First-principles data

Mo (Im-3m), step along [01-1] (that of faces tilted towards (111)) on the (211) surface, unreconstructed, one layer high, from the vicinal (855) surface with terraces 11.7 Å wide / RPBE on rescaled PBEsol geometries (remark: the same calculation in r2SCAN+rVV10 missed its lab check; depends on the convention for the terraces' area, here their perpendicular projection) / ledge formation energy per edge repeat unit: 310 meV / E_step per unit length: 69.0 meV/Å
a-In–Ga–Zn–O with cation ratio In:Ga:Zn = 3:1:1, In atom (neighbours O at 2.05, 2.12, 2.13, 2.15 and 2.35 Å; nearest metal In at 3.10 Å; 2.44 Å from the defect) at interstitial H (charge +1; as a hydroxyl; nearest metals In at 2.4 Å, In at 2.8 Å, Zn at 2.8 Å, In at 2.8 Å and In at 2.9 Å) / HSE06 ΔSCF on r²SCAN geometries (remark: not checked against measurements; a learned potential made the glass; without the cell's charged background, about 0.2 eV higher per unit of positive charge) / ΔEB(In 3d) with respect to the pristine-film In average: 0.28 eV
interstitial H near Si3N4 on polar Al0.25Ga0.75N faces, in a-Si3N4, 5.4 Å from the Si3N4/Al0.25Ga0.75N(000-1) interface (N face, interface 2), bound to 1 N for q = +1 and 1 Si for q = -1 / r2SCAN meta-GGA (remark: one site in one model; shallow levels aren't counted) / q(EF = E_VBM), Al0.25Ga0.75N: 1 e / stable charge state at the CBM of Al0.25Ga0.75N: -1 e
cubic aluminum phosphide, substitutional H impurity at the P site (H_P) / r2SCAN meta-GGA / Q_Bader(H), q = +2: -0.79 e / Q_Bader(H), q = 0: -0.86 e / Q_Bader(H), q = -1: -0.88 e